Simulation summary

| Compound | System | Functional | Remark | Lowest-energy charge state with the Fermi level at the Al₀.₂₅Ga₀.₇₅N valence band edge [e] | Stable charge state at the CBM of Al₀.₂₅Ga₀.₇₅N [e] |
|---|---|---|---|---|---|
| Al_Si near the interface of the SiO₂-capped polar faces of Al₀.₂₅Ga₀.₇₅N | SiO₂/Al₀.₂₅Ga₀.₇₅N interface #2 (N-polar, (000-1)), 5.7 Å on the amorphous SiO₂ side, bonded to 4 O | HSE | one site in one model; shallow levels aren't counted; includes a wider rearrangement of the stack | 2 | -1 |